Simulation summary

| Crystal | Space group | Case | Functional | Remark | Result |
|---|---|---|---|---|---|
| palladium selenite | C2/m | isolated sheet, 1-layer | rVV10 | - | energy of cleavage 0.49 J m⁻² |
| Se3TeZr2 | C2/m | - | r²SCAN+D3(BJ) | - | lattice constant a 14.40 angstrom; length of lattice vector b 3.839 angstrom; lattice constant c 13.28 angstrom |
| Ge2La3Ni3 | Cmcm | (010) surface plane, 10.3-Å-thick slab | hybrid DFT (HSE06) | - | calculated E_gap 0.00 eV |
| hexagonal Pd2Ge | P-62m | - | SOGGA | - | formation energy per atom -0.61 eV atom⁻¹ |
| BaAuSbSe3 | P21/m | (010) surface, 4.1 Å film | DFT-PBEsol | - | calculated E_gap 0.24 eV |
| Ba4I5P | P-1 | chlorine dopant on an iodine site (Cl_I) (site 3 of 3), site fraction 1/15 | DFT (r2SCAN) | - | substitution energy E_sub -0.98 eV |
| Cd2STe | Pmc2_1 | (010) surface plane, 15.0-Å-thick slab | DFT (LDA) | - | electron affinity χ 4.75 eV |
| Rb5AgO2Te | P4/mmm | Pb substituting for Ag, 1 in 4 | hybrid DFT (HSE06) | doubtful | calculated largest energy gap near the Fermi level 1.243 eV |